Q: What does SOGGA give for In6N3As2Sb in Cm?
A: The density of states within about 0.4 eV of the Fermi level is 0.110 states/eV per atom.

Q: What does GAM give for Co3MoSi4 in No. 146 (+1.5% isotropic strain within the (10-10) plane)?
A: The density of states within about 0.2 eV of the Fermi level is 0.813 states/eV per atom.

Q: What does SCAN+rVV10 give for ordered Ga0.4Al0.6P in No. 8 (remark: doubtful: it includes the strain energy of another functional's geometry)?
A: The formation energy is -0.6 eV/atom.

Q: What does PBEsol+D3(BJ) give for bcc Ar in No. 229?
A: The energy relative to the fcc structure is 2.14 meV/atom.

Task: estimate the PBEsol result for W2ZnY2Pb2O12 in No. 148.
Answer: mean electron effective mass 1.63 m_e

Task: estimate the optB88-vdW result for CF4 in No. 36 (remark: doubtful).
Answer: hole mass (harmonic mean over directions) 4.707 m_e

Q: What does TASK give for SnPbSeTe in P4/nmm?
A: The calculated smallest direct gap is 0.436 eV.

Q: What does HSE06 give for HgCd2Mg3Te6 in No. 8 ([100] axis strained uniaxially by -1.5%)?
A: The longest distance from Te to its first shell of neighbours is 2.845 Å and the mean transverse strain is 0.505 %.